{"formula": "amorphous phase of InGaZnO₄ (270 K/ps quench)", "case": "O atom (bonded to 2 In, 1 Ga and 1 Zn; 3.48 Å from the defect) at interstitial H (charge -1; as H on metal; nearest metals Zn at 1.6 Å, In at 1.8 Å, Ga at 2.5 Å, Zn at 3.0 Å and In at 3.2 Å)", "xc": "r²SCAN", "remark": "such values missed their lab check; a learned potential made the glass; usually not the lowest form at this charge", "¹⁷O C_Q [MHz]": -2.28, "quadrupole asymmetry parameter η": 0.89}